{"compound": "a-SiO2 slab with 4.1 surface OH per nm²", "system": "reaction O-H* + Ir(MeCp)(chd) → O-Ir(MeCp)(chd·H)* (Ir(MeCp)(chd) = (1,3-cyclohexadiene)(methylcyclopentadienyl)iridium), 1.45 nm² cell", "method": "ωB97M-V//r²SCAN+rVV10", "remark": "r2SCAN+rVV10 missed its lab check on barriers; one patch of a glass that a learned potential made; the saddle may be that of another motion; the slab has a lower form", "activation barrier (from the adsorbed state) [eV]": 1.07, "transition-state energy (relative to the separated reactants) [eV]": -0.10}
{"compound": "clean (100)-oriented TiN surface", "system": "reaction CCTBA → Co2(CO)5(C6H10)* + CO* (CCTBA = dicobalt hexacarbonyl tert-butylacetylene) at a full inhibitor layer of butanethiol (bound by BuSH → C4H9S* + ½ H2; 5.6 per nm²), 1.78 nm² cell", "method": "r²SCAN+rVV10", "remark": "not checked against measurements; from a constrained structure, not a true saddle; its electronic state is in doubt; the reference layer relaxed to a lower form", "activation barrier (from the adsorbed state) [eV]": 6.59}
{"compound": "amorphous MoO3 with 4.1 OH per nm² (a model of molybdenum's native oxide)", "system": "reaction O-H* + Ru(EtCp)2 → O-Ru(EtCp)* + EtCpH (Ru(EtCp)2 = bis(ethylcyclopentadienyl)ruthenium) at a full inhibitor layer of bis(dimethylamino)dimethylsilane (bound by SiMe2(NMe2)2 + H* → SiC4H12N* + C2H7N; 2.0 per nm²), less one molecule per cell,, 1.46 nm² cell", "method": "r²SCAN+rVV10", "remark": "not checked against measurements; from a constrained structure, not a true saddle; one patch of a glass that a learned potential made; the adsorbed precursor is ionized, so this holds only at about one per cell", "activation barrier (from the adsorbed state) [eV]": 1.89}
{"compound": "clean tungsten (110) surface", "system": "reaction Zr(NMe2)4 → C8H23N4Zr* + H* (by C-H scission; Zr(NMe2)4 = tetrakis(dimethylamido)zirconium) at a full inhibitor layer of aniline (bound by aniline → C6H6N* + ½ H2; 2.7 per nm²), less one molecule per cell,, 1.48 nm² cell", "method": "rev-vdW-DF2//r²SCAN+rVV10", "remark": "not checked against measurements; its electronic state is in doubt", "activation barrier (from the adsorbed state) [eV]": 0.64}
{"compound": "a-HfO2 slab with 6.7 surface OH per nm²", "system": "reaction C5H10F3OSi* + H* → C5H11F3OSi at a full inhibitor layer of (dimethylamino)dimethyl(3,3,3-trifluoropropyl)silane (bound by SiMe2(C2H4CF3)(NMe2) + H* → SiC5H10F3* + C2H7N; 1.7 per nm²), 1.19 nm² cell", "method": "r²SCAN+rVV10", "remark": "this method missed its lab check on layers' densities and losses; one patch of a glass that a learned potential made", "activation barrier [eV]": 0.81, "reaction energy (to the adsorbed products) [eV]": 0.76, "reaction energy (to the separated products) [eV]": 2.44, "desorption energy of the gaseous product [eV]": 1.68}
{"compound": "β-Si3N4(0001) with 6.0 OH and 6.0 NH per nm², carrying the product of O-H* + Ru(PhEt)(Et-chd) → O-Ru(PhEt)(Et-chd·H)*", "system": "reaction Ru(PhEt)(Et-chd·H)* + H2 → Ru(Et-chd·H)(H2)* + PhEt (with further changes of bonds), 1.50 nm² cell", "method": "optB88-vdW//r²SCAN+rVV10", "remark": "not checked against measurements; a lower path may exist; from a constrained structure, not a true saddle; the ligand could probably leave far faster unaided; the slab has a lower form", "activation barrier (from the adsorbed state) [eV]": 0.88, "transition-state energy (relative to the separated reactants) [eV]": 0.75}
{"compound": "Si(110), with one H on each top Si atom", "system": "reaction Si-H* + HfCp(NMe2)3 → Si-Hf(NMe2)3* + CpH (HfCp(NMe2)3 = (cyclopentadienyl)tris(dimethylamido)hafnium), 1.25 nm² cell", "method": "optB88-vdW//r²SCAN+rVV10", "remark": "r2SCAN+rVV10 missed its lab check on barriers", "activation barrier (from the adsorbed state) [eV]": 2.18, "transition-state energy (relative to the separated reactants) [eV]": 1.35}
{"compound": "Si0.5Ge0.5(100)-(2×1), with one H on each dimer atom", "system": "reaction Si-H* + Hf(NEtMe)4 → Si-Hf(NEtMe)3* + HNEtMe (Hf(NEtMe)4 = tetrakis(ethylmethylamido)hafnium), 1.22 nm² cell", "method": "optB88-vdW//r²SCAN+rVV10", "remark": "r2SCAN+rVV10 missed its lab check on barriers; crowded by its periodic images; one random arrangement of the alloy", "activation barrier (from the adsorbed state) [eV]": 0.60}
{"compound": "clean ruthenium (0001) surface", "system": "reaction RuO4 → RuO4* (between the inhibitors) at a full inhibitor layer of 1-octanethiol (bound by OctSH → C8H17S* + ½ H2; 5.7 per nm²), 1.57 nm² cell", "method": "optB88-vdW//r²SCAN+rVV10", "remark": "not checked against measurements; the adsorbed precursor is ionized, so this holds only at about one per cell; the inhibitors move aside, over an unknown barrier; the top may be a constrained point on the way into the layer", "activation barrier (from the adsorbed state) [eV]": 0.91}